Simulation summary

With r2SCAN ΔSCF on r2SCAN+rVV10 geometries, we obtain for an O atom (in CH3O3S; bonded to S, and to Zn of the surface; accepting an H bond from O; one of 3 alike) of the adsorbed product of the step OH* + MeSO3H → O3SMe* + H2O on hydroxylated wurtzite ZnO(0001) (5.6 bridging OH/nm²) (coverage 0.92 × 10¹⁴ cm⁻²) (remark: its lab check passed, but had no case like this; the slab has an unscreened polarization field; the product may have lower forms) a final-state component of the O 1s CLS (referenced to the substrate line) of 1.26 eV.